DFT results

Compound & Space group & System & Functional & Remark & Result \\
\hline
Si(100)-(2×1) surface made up of H–Si–Si–OH dimers with all OH groups on one side of the row & - & band of the antisymmetric deformation of CH3 bonded to Si (6 modes per cell) at the reacting site after the step O-H* + SiMe3(NMe2) → O-SiMe3* + HNMe2, 1.2 nm² supercell & r2SCAN+rVV10 & not checked against measurements; the product may have lower forms & IR intensity per cell from the dynamic dipole normal to the surface 7.0 km/mol \\
clean AlN(10$\bar{1}$0) & - & ordered monolayer of the carboxylic acid C7HF5O2 (R-COOH → RCOO* + H*, R = pentafluorophenyl, H* on a surface anion), coverage 2.59 molecules nm⁻², 2 per surface cell & r2SCAN+rVV10 on rev-vdW-DF2 geometries & not checked against measurements & ΔE$_{rxn}$ per molecule (vs uncoated surface + gas, negative if favourable) -5.22 eV \\
rhombohedral perovskite lanthanum aluminate & - & interstitial W atom & r2SCAN meta-GGA & - & net atomic charge of W from Bader analysis, defect charge state +2 1.55 e; net atomic charge of W from Bader analysis, defect charge state -1 0.60 e \\
a-La$_2$O$_3$ & - & reaction La-O + CH3OH → La-OCH3 + H-O of one molecule with one La-O bond, typical-bond average, N = 2 & r2SCAN on r2SCAN+rVV10 geometries & the same calculation in r2SCAN+rVV10 missed its lab check on reaction energies; a learned potential made the glass; the search is unsure in glasses with a metal; many such bonds gave no path; at some sites the attacked bond doesn't fully break; at some sites the search may have missed a lower form & ΔE$_{rxn}$ (vs. free molecule + empty glass, negative = favourable) 0.91 eV \\
cubic Sc2O3 & Ia-3 & Ir on Sc's site, on the 8a site with 6 O neighbours at a mean 2.12 Å & r2SCAN meta-GGA & - & net atomic charge of Ir from Bader analysis, defect charge state +3 2.30 e; net atomic charge of Ir from Bader analysis, defect charge state +2 2.06 e; net atomic charge of Ir from Bader analysis, defect charge state +1 1.76 e; net atomic charge of Ir from Bader analysis, defect charge state 0 1.40 e; net atomic charge of Ir from Bader analysis, defect charge state -3 0.04 e; net atomic charge of Ir from Bader analysis, defect charge state -4 -0.37 e \\
dissociation of adsorbed cyclo[C(CH$_2$CH$_3$)(SiI$_3$)CHCHCHCH] into cyclo[C(CH$_2$CH$_3$)(SiI$_2$)CHCHCHCH]* and I* on Co/Si-terminated CoSi$_2$(110) & - & - & optB88-vdW//rev-vdW-DF2 & the same calculation in rev-vdW-DF2 missed its lab check; further bonds break past the saddle & intrinsic activation energy of the surface step, from the adsorbed reactant 0.33 eV; transition-state energy relative to the gas-phase reactant -1.01 eV \\
ordered Hf$_{0.5}$Zr$_{0.5}$O$_2$ & Pc, no. 7 & complex formed by a Mg substitutional on Hf and an Y substitutional on Hf, polar orthorhombic phase, Hf and Zr in alternate (001) planes, charge 0, spin 1/2, about C1 symmetry, nucleus: Zr with 7 O at 2.05 to 2.27 Å, 2.09 Å from the atom with the most spin & r2SCAN on HSE06 geometries & a lower, rearranged state exists; the isotropic part is numerically unsure by about 3 MHz; the isotropic part lacks core polarization; in a test radical the isotropic part was over 25% off the all-electron value & isotropic component of the ⁹¹Zr hyperfine tensor 12.2 MHz \\
one Ti atom dissolved in the fluorosilicate dielectric (SiOF) with 7% F & - & charge state q = 0, arithmetic mean over cells & r2SCAN meta-GGA & the glass is a bond-switching model; charge or spin leaves the guest in some cells & Ti Bader charge, transition-state configuration of migration 1.57 e; total magnetisation at the diffusion saddle point 2 μB; distance between Ti and the closest neighboring atom in the activated state of migration 1.83 Å; elastic strain energy of the glass network at the migration transition state 9.65 eV \\
detachment of the CCHCHCHCH ring from Mo(cyclo[CCHCHCHCH])(CO)₂(NO)* on Mo(110), with the ring and Mo(CO)₂(NO) both remaining adsorbed & - & - & r2SCAN+rVV10//rev-vdW-DF2 & the same calculation in rev-vdW-DF2 missed its lab check; a ligand is bound by another atom than usual; an adsorbate's ring lies on the surface, and has nearly left its metal; the barrier may be far too high, as the path may not begin at the reactant's lowest pose & intrinsic activation energy of the surface step, from the adsorbed reactant 1.42 eV \\
hydroxylated (101) face of α-cristobalite SiO$_2$ with 4.9 OH nm⁻² present as single silanols & - & band of the O-H stretch of OH bonded to Zr (the 2nd highest in wavenumber of 3 such; one mode per cell) at the reacting site before the step Zr-O-H* + HfCl4 → Zr-O-HfCl3* + HCl (earlier: ZrCl4 binds at O-H and loses Cl as HCl, then H2O replaces the grafted group's Cl with OH, releasing HCl (three times)), 1.6 nm² supercell & rev-vdW-DF2 & - & avg. bond length (stretching bonds) 0.970 Å \\
monoclinic hafnium oxide & P2$_1$/c, no. 14 & Mn substitutional on Hf, q = -2, 5 unpaired e⁻, directional avg., excl. free-carrier scattering & HSE06 (partly with r2SCAN force constants) + T-matrix and Boltzmann transport & the same calculation in r2SCAN missed its lab check on dopants that give free carriers; the defect's scattering is probably a little low; leaves out scattering by the defect's spin or reorientation; the host's anharmonic force constants fit less well than usual & lattice thermal conductivity (LTC) with 1 × 10^17 defects/cm^3 at T = 300 K 13.1 W/m·K; phonon heat conductivity for 1 × 10¹⁸ defects per cubic centimetre at 300 K 13.0 W/m·K; phonon contribution to the thermal conductivity at 300 K with 1 × 10¹⁹ defects per cm³ 12.9 W/m·K; k$_{ph}$ (300 K, defect conc. 1e20 cm⁻³) 11.5 W/m·K; κ$_{lat}$(300 K) at a defect concentration of 1×10²¹ cm⁻³ 6.84 W/m·K \\
O_i near the SiO$_2$/Si$_{0.5}$Ge$_{0.5}$(001) interface, Si$_{0.5}$Ge$_{0.5}$ strained to Si & - & host a-SiO$_2$, depth from interface 1: 0.3 Å, bonded neighbors: 2 Si at q = 0, 2 Si at q = -2 & HISS & one site in one model; its rebonding leaves an atom further out short of a bond; the same calculation in HSE06 missed its lab check & effective correlation energy U_eff at charge state -1 -2.75 eV \\
clean θ-TaN(0001) slab terminated in Ta & - & ordered monolayer of the thiol C12H26S (R-SH → RS* + ½ H2, R = dodecyl), coverage 3.84 molecules nm⁻², 2 per surface cell & rev-vdW-DF2 & not checked against measurements; the uncoated surface has a lower, rebuilt form & ΔE$_{rxn}$ per molecule (vs uncoated surface + gas, negative if favourable) -3.92 eV; reaction energy per unit area relative to the uncoated surface and gas-phase molecules (negative = favorable) -15.0 eV/nm² \\
reactant complex of the gas-phase ligand exchange InCl3 + Si(CH3)3(N(CH3)2) → In(N(CH3)2)Cl2 + SiCl(CH3)3 & - & in the singlet electronic state & PW6B95-D3(BJ)//ωB97X-D3(BJ) & not checked against measurements & 298 K enthalpy referenced to the isolated reactants -133.8 kJ mol⁻¹ \\
amorphous oxide with a metal composition of In:Ga:Zn = 2:1:3 & - & O atom (bonded to 1 In, 1 Ga and 2 Zn at 1.84 to 2.22 Å), quenched sample no. 6, free of defects & r2SCAN meta-GGA & such values missed their lab check; a learned potential made the glass & electric quadrupole coupling constant C_Q of the O-17 nucleus -2.44 MHz; η$_Q$ 0.60 \\
amorphous In-Ga-Zn oxide (In:Ga:Zn = 2:3:1) & - & O atom (bonded to 2 In and 1 Ga; 2.82 Å from the defect) at interstitial H (charge +1; as a hydroxyl; nearest metals Ga at 2.3 Å, In at 2.6 Å, In at 2.7 Å, In at 2.9 Å and In at 2.9 Å) & HSE06 on r2SCAN geometries & such values missed their lab check; a learned potential made the glass & electric quadrupole coupling constant C_Q of the O-17 nucleus 5.52 MHz \\